DFT results

r2SCAN molecular dynamics run on Si(100)-(2×1):H with one H per dimer Si atom, one impact of a neutral 25 eV Ar atom, incident along the normal, on a line that passes 1.92 Å from Si 1.2 Å below the top and 0.14 Å from Si 2.5 Å below the top, slab at 0 K, depths below the host's highest atom, negative above it (remark: one trajectory, not a mean) finished: instantaneous projectile kinetic energy (t = 1.2 fs) = 25.02 eV, instantaneous projectile kinetic energy (t = 7.1 fs) = 24.97 eV, instantaneous projectile kinetic energy (t = 13 fs) = 24.82 eV, instantaneous projectile kinetic energy (t = 19 fs) = 24.19 eV, instantaneous projectile kinetic energy (t = 25.1 fs) = 21.94 eV, instantaneous projectile kinetic energy (t = 31.7 fs) = 16.28 eV
r2SCAN molecular dynamics run on W(100) without adsorbates, one impact of a neutral 15 eV He atom, target at 0 K, bombarded at normal incidence, line of incidence 1.27 Å from W in the surface plane and 1.01 Å from W 1.5 Å beneath it, depth zero at the highest host atom, negative on the vacuum side (remark: one trajectory, not a mean) finished: instantaneous projectile kinetic energy (t = 17.3 fs) = 1.33 eV, instantaneous projectile kinetic energy (t = 23.8 fs) = 11.66 eV, instantaneous projectile kinetic energy (t = 29.1 fs) = 13.47 eV, instantaneous projectile kinetic energy (t = 31.6 fs) = 13.71 eV, instantaneous projectile kinetic energy (t = 36.7 fs) = 13.80 eV